Simulation summary

| Compound | Space group | System | Functional | Remark | Result |
|---|---|---|---|---|---|
| bare Mo(110) | - | band of the C-C stretch of CH2 bonded to C and two Mo (mixed with the wag of CH2 bonded to C and two Mo; one mode per cell) at the reacting site after the step Et* → CH2=CH2* + H* (earlier: Et is adsorbed alone), 1.1 nm² cell | PBEsol | such values missed their lab check in r2SCAN+rVV10; the product may have lower forms | harmonic wavenumber 962 cm-1 |
| alpha-GaN | - | F in an interstitial position paired with Mg incorporated on the Ga sublattice, charge 0, Cs symmetry, local vibrational mode: the highest of 6, mainly a stretch of N-F | PBEsol at r2SCAN's lattice | - | harmonic wavenumber 760 cm-1 |
| α-cristobalite SiO2(101) with 4.9 single silanols per nm² | - | band of the Hf-O stretch of O bonded to C and Hf (mixed with the O-C stretch of CH3 bonded to O; 2 modes per cell) at the reacting site before the step O-Hf(OMe)3* → O-HfH(OMe)2* + H2C=O (earlier: Hf(OMe)4 monomer binds at O-H and loses OMe as MeOH), 1.6 nm² cell | PBEsol | such values missed their lab check in r2SCAN+rVV10; less sure, as it couples to atoms that were held | harmonic wavenumber (intensity-weighted mean) 487 cm-1 |
| β-Si3N4(10-10) (NH2: 4.5 nm⁻², NH: 4.5 nm⁻²) | - | band of the rock of CH3 bonded to Si (mixed with the antisymmetric Si-C stretch of CH3 bonded to Si; the 2nd highest in wavenumber of 3 such; 2 modes per cell) at the reacting site after the step N-H* + SiMe3(NMe2) → N-SiMe3* + HNMe2, 1.3 nm² surface cell | rev-vdW-DF2 | such values missed their lab check in r2SCAN+rVV10; the product may have lower forms | harmonic wavenumber (intensity-weighted mean) 763 cm-1 |
| Si(001)-(2×1) surface terminated with hydrogen except at the reaction site | - | band of the scissor of BH2 bonded to two Si (one mode per cell) at the reacting site after the step BH3(g) → BH2* + H* (at neighbouring atoms of two dimers in one row (bare Si and bare Si)), 2.4 nm² surface cell | r2SCAN+rVV10 | the product may have lower forms | harmonic wavenumber 1095 cm-1; harmonic wavenumber with D in place of H 853 cm-1 |
| bare W(110) | - | band of the W-O stretch of O bonded to C and W (mixed with the symmetric W-C stretch of C bonded to O, Ru and two W; one mode per cell) at the reacting site after the step Ru(dmbd)(CO)3 → Ru(dmbd)(CO)2* + CO* (dmbd = 2,3-dimethylbutadiene), 1.1 nm² cell | r2SCAN+rVV10 | such values missed their lab check in r2SCAN+rVV10; the product may have lower forms | harmonic wavenumber 355 cm-1; harmonic wavenumber with D in place of H 354 cm-1 |
| OH-covered monoclinic HfO2(-111) (2.3 terminal OH nm⁻², 2.3 bridging OH nm⁻²) | - | gain peak (mostly the C-H stretch of CH3 bonded to Al and Hf; the lower in wavenumber of 2 such) in the infrared difference spectrum (after less before, reacting groups only, field normal to the surface, 20 cm-1 line width) of the step O-H* + AlMe3 → O-AlMe2* + CH4, 1.3 nm² surface cell | r2SCAN+rVV10 | such values missed their lab check in r2SCAN+rVV10; the product may have lower forms | harmonic wavenumber 2936 cm-1 |
| diamond-cubic Ge | Fd-3m | F in an interstitial position paired with a substitutional Al atom, at the measured lattice, charge 0, C1 but nearly Cs symmetry, local vibrational mode: the 2nd highest of 4, an asymmetric Ge-Al-Ge stretch | RPBE | the cell may be too small | harmonic wavenumber (64-site cell, one k-point) 407 cm-1 |
| wurtzite ZnO | P63mc | Mg incorporated on the Zn sublattice paired with Al incorporated on the Zn sublattice, charge +1, Cs symmetry, local vibrational mode: the 3rd highest of 9 | r²SCAN | its lab check passed, but had no case like this | harmonic wavenumber 686 cm-1; harmonic wavenumber (¹⁸O in place of ¹⁶O at an O 1.79 Å from the defect's Al) 676 cm-1 |
| pristine Ru(0001) | - | band of the C-C stretch of CH bonded to two C and Ru (the 3rd highest in wavenumber of 5 such; one mode per cell) at the reacting site after the step RuCp2 → Ru(C5H5)* + C5H5*, 1.0 nm² surface cell | PBEsol | such values missed their lab check in r2SCAN+rVV10; the product may have lower forms | harmonic wavenumber 1115 cm-1 |
| amorphous InGaZnO4 with 6.9 OH per nm² | - | band of the bend of OH bonded to Ga and Ti (the lower in wavenumber of 2 such; one mode per cell) at the reacting site after the step O-H* + TiCl4 → O-TiCl3* + HCl, 1.2 nm² cell | rev-vdW-DF2 | such values missed their lab check in r2SCAN+rVV10; one small patch, and a learned potential made the glass; the product may have lower forms | harmonic wavenumber 562 cm-1 |
| bixbyite Y2O3 | - | Zr incorporated on the Y sublattice paired with Si incorporated on the Y sublattice, charge 0, C1 symmetry, local vibrational mode: the highest of 3 | HSE06 at r2SCAN's lattice | its lab check passed, but had no case like this | harmonic wavenumber 762 cm-1 |
| zincblende ZnS | F-43m | antisite S on the Zn sublattice, charge +1, Cs but nearly C2v symmetry, local vibrational mode: the highest of 3 | r²SCAN | - | harmonic wavenumber 399 cm-1; harmonic wavenumber (64-site cell, one k-point) 405 cm-1; harmonic wavenumber (³⁴S in place of ³²S at the defect's S) 394 cm-1 |
| TiN(111), with a full layer of O in the places of the next N | - | band of the skeletal bend at Ti bonded to three N and three O (mixed with the motion of the slab's own bonds; 5 modes per cell), 0.9 nm² surface cell | r2SCAN+rVV10 | such values missed their lab check in r2SCAN+rVV10; an idealized termination; less sure, as it couples to atoms that were held | harmonic wavenumber (intensity-weighted mean) 328 cm-1 |
| pristine Ir(111) | - | band of the antisymmetric Si-F stretch of F bonded to Si (the lower in wavenumber of 2 such; one mode per cell) at the reacting site before the step F* + SiF3* → SiF4 (earlier: SiF4 dissociates at its bond to F), 1.0 nm² surface cell | r2SCAN+rVV10 | such values missed their lab check in r2SCAN+rVV10 | harmonic wavenumber 893 cm-1 |
| pristine Rh(111) | - | band of the symmetric C-H stretch of CH3 bonded to C (the lower in wavenumber of 2 such; one mode per cell) at the reacting site after the step ZnEt2 → ZnEt* + Et*, 1.0 nm² surface cell | rev-vdW-DF2 | such values missed their lab check in r2SCAN+rVV10; the product may have lower forms | harmonic wavenumber 2853 cm-1 |